| crystal | system | functional | remark | Δz above the uppermost heavy atom of the adsorbate-free surface [Å] |
|---|---|---|---|---|
| silanol-terminated SiO$_2$ (α-cristobalite, (101) face) with 4.9 single ≡Si–OH sites per nm² | C atom (in C12H21O5Ti; bonded to 3 C and Ti; C-C 1.46 to 1.53 Å, C-Ti 2.18 Å) of the adsorbed product of the step O-Ti(C5Me5)(OMe)2* + O3 → O-Ti(OMe)2(C5Me5O3)* (earlier: Ti(C5Me5)(OMe)3 binds at O-H and loses OMe as MeOH), surface coverage 0.61 nm⁻² | r2SCAN+rVV10 | the product may have lower forms | 3.0 |
| Ir(111)-(2×2)-O (θ = 1/4, fcc sites) | F atom (bonded to Ti, and to Ir of the surface; F-Ti 1.93 Å, F-surface Ir 2.14 Å) of intact adsorbed TiF4, surface coverage 0.98 nm⁻² | r2SCAN+rVV10 | partly dissociated, with a bond stretched by over 18%; a bond of the surface opens | 0.9 |